With r²SCAN+rVV10, we obtain for the reaction P(SiH3)3(g) → P(SiH3)2* + SiH3* (dissociative adsorption; the two halves go to facing atoms of two dimer rows) at whichever two nearby dimer atoms give the lowest path (bare Ge and bare Ge) on clean Ge(001) 2×1 (2.56 nm² slab cell) a P–Ge distance for the bond formed in the reaction, in the product of 2.36 angstrom and a Si–Ge distance for the bond formed in the reaction, in the product of 2.39 angstrom.